DFT results

Calculations on monoclinic Bi₂Ba₂O₂Se₃ (No. 12) with r²SCAN+rVV10 and r²SCAN yield an electron polaron effective mass of 0.77 m_0. Calculations on osmium-189 Mössbauer spectra of triclinic osmium heptafluoride (OsF₇) (No. 2) with r²SCAN+rVV10 yield an e²qQ for Os of 21.50 mm/s, an electric field gradient Vzz at Os of 30.2 ×10²¹ V/m² and an EFG asymmetry parameter η at the Os site of 0.49. With r2SCAN, we obtain for monoclinic In₃AuBa₂ (No. 8) an electric field gradient Vzz at Au of 19.9 ×10²¹ V/m², an EFG asymmetry parameter η at the Au site of 0.07, a magnitude of e²qQ/h at the Au site of 263 MHz and a maximum gold nuclear quadrupole resonance (NQR) frequency of 131 MHz. With r2SCAN, we obtain for tetragonal Al₄Zn₃AuLa₂ (No. 115) an electric field gradient Vzz at Au of -16.0 ×10²¹ V/m² and an EFG asymmetry parameter η at the Au site of 0.00. Calculations on gold-197 Mössbauer spectra of hexagonal AlAuTa₄C₂ (No. 187) with r2SCAN yield an Au Mössbauer ΔEQ of -4.15 mm/s, an electric field gradient Vzz at Au of -39.1 ×10²¹ V/m² and an EFG asymmetry parameter η at the Au site of 0.00. Calculations on CrGeOS (P1) with r2SCAN yield a magnitude of e²qQ/h at the Ge site of 76.9 MHz, a maximum germanium nuclear quadrupole resonance (NQR) frequency of 12.5 MHz, an electric field gradient Vzz at O of -7.35 ×10²¹ V/m², an EFG asymmetry parameter η at the O site of 0.66, a magnitude of e²qQ/h at the O site of 4.55 MHz and a maximum oxygen nuclear quadrupole resonance (NQR) frequency of 1.27 MHz. With r²SCAN+SOC, we obtain for monoclinic Co₄Fe₃V₂ (No. 12) an orbital magnetic moment of vanadium with spins along the b axis of -0.028 Bohr magnetons and a μ_orb of V (spins ∥ [0.09 0 1]) of -0.021 Bohr magnetons. With r²SCAN+U, we obtain for monoclinic VYO₃ (No. 14) an electron DOS effective mass of 4.8 m_0, an electron effective density of states (Nc) at 300 K of 2.6e+20 cm^-3, an energy offset of the next same-spin conduction band of 0.14 eV, a mh of 8.5 m_0, a mdh* of 12 m_0 and a hole effective density of states (Nv) at 300 K of 1.1e+21 cm^-3. Calculations on tetragonal AuRbSe₂ (No. 127) with r²SCAN+rVV10 yield a magnitude of e²qQ/h at the Au site of 280 MHz and a maximum gold nuclear quadrupole resonance (NQR) frequency of 144 MHz. Calculations on gold-197 Mössbauer spectra of monoclinic AuCu₆Si₂ (No. 12) with r2SCAN yield an Au Mössbauer ΔEQ of -2.88 mm/s, an electric field gradient Vzz at Au of -25.4 ×10²¹ V/m² and an EFG asymmetry parameter η at the Au site of 0.66. With r2SCAN, we obtain for MgAuZn (Cmcm) an electric field gradient Vzz at Au of 6.48 ×10²¹ V/m² and an EFG asymmetry parameter η at the Au site of 0.92. Calculations on monoclinic IrAcRa₂O₆ (No. 12) with r2SCAN yield a spin-wave exchange stiffness D of 484 meV Å² and an exchange constant A of 2.3 pJ/m.